| Formula | Space group | Theory | Result |
|---|---|---|---|
| antiferroelectric orthorhombic sodium niobate | Pbcm, #57 | the study of doping limits (r2SCAN, against HSE06's band edges) | n-type doping limit below the conduction-band bottom -0.40 eV; p-type doping limit above the valence-band top 1.71 eV |
| NaLuSe<sub>2</sub> | R-3m, #166 | the study of doping limits (r2SCAN+rVV10, against HSE06's band edges) | n-type doping limit below the conduction-band bottom -0.54 eV; p-type doping limit above the valence-band top 0.02 eV |
| KAlTe<sub>2</sub> | C2/c, #15 | the study of doping limits (r2SCAN+rVV10, against HSE06's band edges) | n-type doping limit below the conduction-band bottom 0.75 eV |